Mg3TiO2(BO3)2 [Pmc21] by r2SCAN shifted to the HSE06 gap -> onset of direct absorption at 1 per μm 4.22 eV, calculated onset above band gap 0.07 eV, onset of direct absorption at 10 per μm 4.58 eV, direct absorption at 589 nm 0.00 per μm, efficiency of an ideal solar cell 0.5 μm thick by direct absorption 0.0 %
La4Ni5Cu2 [P2/m] by r²SCAN -> permittivity at 633 nm (ε1) 3.0, permittivity at 633 nm (ε2) 21
tetragonal AgF2 [I4/mcm] by r²SCAN -> electron density of states mass 2.7 m_e, effective density of conduction states at 300 K 1.1e+20 per cm³, distance to the next conduction band 0.00 eV, hole mass 3.9 m_e, hole density of states mass 6.9 m_e, effective density of valence states at 300 K 4.6e+20 per cm³
orthorhombic Cl8NpPb2Rb [Pmmm] by r2SCAN+rVV10 -> effective density of valence states at 300 K 8.9e+20 per cm³, distance to the next valence band of its spin 0.05 eV, distance to the valence top of the other spin 1.84 eV
orthorhombic InSe2Y3 [Immm] by r2SCAN+rVV10 -> elastic constant (C11) 119 GPa, elastic constant (C12) 17.5 GPa, elastic constant (C13) 73.9 GPa, elastic constant (C22) 170 GPa, elastic constant (C23) 19.2 GPa, elastic constant (C33) 128 GPa
monoclinic Bi2O2Se [C2/c] by r2SCAN+rVV10 -> elastic constant (C11) 63.2 GPa, elastic constant (C12) 41.4 GPa, elastic constant (C13) 42.4 GPa, elastic constant (C22) 94.8 GPa, elastic constant (C23) 66.9 GPa, elastic constant (C33) 108 GPa
RbRu(HF2)F4 [P1] by r²SCAN -> energy above hull 32 meV/atom, cohesive energy 3.82 eV/atom, density 3.64 g/cm³
tetragonal As3Cd4Cs [P4/mmm] by r2SCAN+rVV10 -> bulk over shear modulus 1.81, longitudinal sound speed 3.06 km/s, transverse sound speed 1.73 km/s, mean sound speed 1.92 km/s, Debye temperature 190 K, minimum lattice thermal conductivity 0.40 W/(m K)